Calculated properties

dimolybdenum nitride (space group I4₁/amd, no. 141), randomly distributed N vacancies, concentration 36% on the nitrogen sublattice, 12.0 per 100 sites overall by r2SCAN on PBEsol geometries (remark: the perfect host distorts too; even the perfect host changes shape in PBEsol, so it may not keep this structure; a cell changed shape, which a film might not allow) → DOS at E_F 0.62 states/(eV atom)
vanadium disilicide (space group P6₂22, no. 180), freestanding 0.74-nm-thick (10-10)-oriented thin film, 11 atomic layers, symmetric Si termination, as-cut d_12 = 0.64 Å to the subsurface Si layer by DFT (r2SCAN) → DOS at E_F 0.504 states/(eV atom)
Mo₃Al (space group Pm-3n, no. 223), randomly distributed Mo vacancies, concentration 16% on the molybdenum sublattice, 12.0 per 100 sites overall by r2SCAN on PBEsol geometries → DOS at E_F 0.62 states/(eV atom)
titanium aluminide (space group P4/mmm, no. 123), randomly distributed Al vacancies, concentration 24% on the aluminum sublattice, 11.8 per 100 sites overall by DFT (PBEsol) (remark: the lattice partly rebuilt itself on relaxing; a cell changed shape, which a film might not allow) → DOS at E_F 0.96 states/(eV atom)
Nb (space group Im-3m), free-standing 1.24 nm diameter [111] nanowire, 19 atoms per repeat by PBEsol on rescaled r2SCAN geometries (remark: functionals differ widely on its moments) → DOS at E_F 1.25 states/(eV atom)
molybdenum (space group Im-3m, no. 229), H atoms randomly occupying interstitial sites, 3.0 for every 100 atomic sites of the perfect crystal by DFT (PBEsol) → DOS at E_F 0.57 states/(eV atom)
titanium (space group P6₃/mmc, no. 194), randomly distributed P_Ti substitutional defects, 3.1 for every 100 atomic sites of the perfect crystal by r2SCAN on PBEsol geometries → DOS at E_F 0.87 states/(eV atom)
NiAl (space group Pm-3m), free-standing 1.82 nm thick (110) film, 9 atomic layers, with 8.6 F atoms/nm² adsorbed in an ordered layer on the top face by DFT (r2SCAN) → DOS(E_F) normalised by the number of atoms in the conductor 0.432 states/(eV atom)
Rh₂Si (space group Pnma, no. 62), randomly distributed Rh vacancies, concentration 9% on the rhodium sublattice, 6.2 per 100 sites overall by LDA on PBEsol geometries (remark: the perfect host distorts too) → DOS at E_F 0.64 states/(eV atom)
nickel disilicide (space group Fm-3m, no. 225), randomly distributed P_Si substitutional defects, concentration 9% on the silicon sublattice, 5.8 per 100 sites overall by LDA on PBEsol geometries → DOS at E_F 0.32 states/(eV atom)
molybdenum disilicide (space group I4/mmm, no. 139), freestanding 2.96-nm-thick (101)-oriented thin film, 30 atomic layers, Si termination top and bottom, bulk-truncated d_12(Si–Mo) = 0.99 Å by PBEsol + non-self-consistent spin-orbit coupling on rescaled r2SCAN geometries → DOS at E_F 0.230 states/(eV atom)
rhodium aluminide (space group Pm-3m, no. 221), N atoms randomly occupying interstitial sites, 6.1 for every 100 atomic sites of the perfect crystal by DFT (PBEsol) (remark: a cell changed shape, which a film might not allow; not fully relaxed) → DOS at E_F 0.33 states/(eV atom)